Simulation summary

GdFe3(BO3)4 in R32
functional: r2SCAN+rVV10
cohesive energy: 6.37 eV per atom

chalcopyrite InCuSe₂ in I-42d, no. 122
functional: r2SCAN+rVV10
cohesive energy: 3.58 eV per atom
experiment: cohesive energy = 3.239 eV per atom (heat of atomization)

cubanite (Fe₂CuS₃)
functional: r2SCAN+rVV10
cohesive energy: 4.41 eV per atom

Ni2NbAl in Fm-3m
functional: r²SCAN
cohesive energy: 5.27 eV per atom